Computed values

a 5-atom Ni cluster on CH3-terminated Si(111), with one CH3 per top-layer Si atom (best structure from the search, no reaction with the substrate) was studied in DFT-PBEsol (remark: the same calculation in r2SCAN+rVV10 missed its lab check; an atom lies within the surface; may include a change of the surface itself; a larger cell may hold a lower, longer shape; the flat form isn't level), where its −E_form per atom of the adsorbed cluster, relative to isolated adatoms (positive = stable) equals 0.02 eV and its energy required to detach a single atom from the cluster onto the bare surface as an isolated adatom equals 0.53 eV.
Within RPBE, a 5-atom Cu cluster on TiN(111), with a full layer of O in the places of the next N (lowest form found, unreacted with the surface) (remark: the same calculation in r2SCAN+rVV10 missed its lab check; an idealized termination) is found to have a −E_form per atom of the adsorbed cluster, relative to isolated adatoms (positive = stable) of 0.76 eV, an energy required to detach a single atom from the cluster onto the bare surface as an isolated adatom of 0.68 eV, a formation energy per metal atom (reference: bulk metal) of 1.20 eV, a cluster binding energy per atom with respect to atoms in vacuum (> 0 if bound) of 1.84 eV and an E_frag (3 + 2 atoms, fragments adsorbed) of 1.01 eV.
Within r2SCAN+rVV10, adsorbed Ir cluster of size n = 5 on Cu(111) (best structure from the search, no reaction with the substrate) (remark: this method missed its lab check; a larger cell may hold a lower, longer shape; the program warned about an electronic state) is found to have a −E_form per atom of the adsorbed cluster, relative to isolated adatoms (positive = stable) of 1.59 eV, an energy required to detach a single atom from the cluster onto the bare surface as an isolated adatom of 1.88 eV, a formation energy per metal atom (reference: bulk metal) of 1.79 eV, a cluster binding energy per atom with respect to atoms in vacuum (> 0 if bound) of 5.78 eV and an E_frag (3 + 2 atoms, fragments adsorbed) of 2.77 eV.
Cu_n (n = 5) on an α-cristobalite SiO2(101) slab carrying 4.9 surface NH2 groups/nm² (best structure from the search, no reaction with the substrate) was studied in rev-vdW-DF2 (remark: the same calculation in r2SCAN+rVV10 missed its lab check; may include a change of the surface itself; the surface is metastable, as it has a lower form), where its −E_form per atom of the adsorbed cluster, relative to isolated adatoms (positive = stable) equals 1.29 eV, its energy required to detach a single atom from the cluster onto the bare surface as an isolated adatom equals 1.41 eV, its formation energy per metal atom (reference: bulk metal) equals 1.53 eV, its cluster binding energy per atom with respect to atoms in vacuum (> 0 if bound) equals 2.07 eV and its E_frag (3 + 2 atoms, fragments adsorbed) equals 1.14 eV.